Computed values

crystal	symmetry	system	lab value	method	result
AuIrTh₂	No. 166	-	-	r²SCAN	cell volume per atom 26.8 Å³/atom
SrMo2TeO9	P21	-	-	derived from G₀W₀@HSE06	band gap increase from HSE06 to G0W0 1.09 eV
Pr2RhB10	Pbam	-	-	r²SCAN	ρ 5.89 g/cm³; ΔE vs. competing phases -27 meV atom⁻¹; electronic density of states at the Fermi level N(EF) 0.16 per eV per atom
CaV2(PO4)2	C2/c	-	-	r2SCAN+U	shear modulus 44 GPa; modulus of elasticity 113 GPa
Ruddlesden–Popper Ti₃Sr₄O₁₀	-	-	-	r2SCAN+U+rVV10	computed lowest direct bandgap 2.81 eV
Pb₂Rb₂O₃	No. 199	-	-	HSEsol	magnetization M 0.00 μB/atom
TaCu₂NaS₄	No. 40	-	-	r2SCANh	computed energy gap 2.89 eV
chalcopyrite cadmium tin phosphide (100) surface	-	-	-	r²SCAN	surface energy γ 0.72 J m⁻²
RuLa₄	No. 141	-	-	r²SCAN	magnetization M 0.00 μB/atom
Y2Fe5Ni3B2	P6mm	-	-	r²SCAN	ρ 7.03 g/cm³; ΔE vs. competing phases 21 meV atom⁻¹; cohesive energy Ec 5.11 eV atom⁻¹; electronic density of states at the Fermi level N(EF) 0.39 per eV per atom
Fe₇Mn₂ (101̄3) surface	No. 164	-	-	r²SCAN	work function Φ 4.54 eV
BeK₄As₂	No. 166	-	-	diffusion Monte Carlo on cohesion (with LDA's fixed nodes)	DMC cohesive energy 2.35 eV atom⁻¹
K2NiF4-type K2CoF4	I4/mmm	-	-	HSE06	cell volume per atom 15.7 Å³/atom
Sm4O4Se3	Amm2	-	Sm4O4Se3 (phase not stated): density 7.22 g/cm³ (X-ray density)	r²SCAN	ρ 7.09 g/cm³; ΔE vs. competing phases -12 meV atom⁻¹
orthorhombic chromium orthovanadate	-	j: 0.2, double counting: following, bands: pbesol, kelvin: 600	-	PBEsol+DMFT at 600 K with J = 0.2 eV	magnetic-ion character at the poorer band edge in DMFT, set to 0 if gapless or if a wide band determines the gap 71 %
Ta2VO6	P42/mnm	-	-	r²SCAN	ρ 8.15 g/cm³; ΔE vs. competing phases -46 meV atom⁻¹; cohesive energy Ec 7.15 eV atom⁻¹
magnesium selenite	No. 62	-	-	diffusion Monte Carlo on cohesion (with LDA's fixed nodes)	DMC cohesive energy 4.21 eV atom⁻¹
Y2MnS4	Cmc21	(130) surface	-	r²SCAN	surface energy γ 0.60 J m⁻²
Rh₇Mg₄As₆	No. 229	-	-	r²SCAN	shear modulus 70 GPa; modulus of elasticity 182 GPa
Rh₄Cr	No. 87	-	-	r²SCAN	shear modulus 141 GPa; modulus of elasticity 353 GPa
RuFe₃	No. 187	-	-	PBEsol+DMFT at 600 K with a fixed double counting	magnetic-ion character at the poorer band edge in DMFT, set to 0 if gapless or if a wide band determines the gap 0.00 %
nickeline (nickel arsenide)	-	(101̄1) surface, no spin	-	r²SCAN	work function Φ 4.92 eV
kaolinite Al₂Si₂O₉H₄	-	-	-	r2SCAN+rVV10	magnetization M 0.00 μB/atom
SnGa₄Sb₂Te	No. 121	-	-	AMSET (on r2SCAN's bands)	μe in the photovoltaic cell 27764.7 cm²/(V s); hole mobility μp in the solar cell 499.8 cm²/(V s)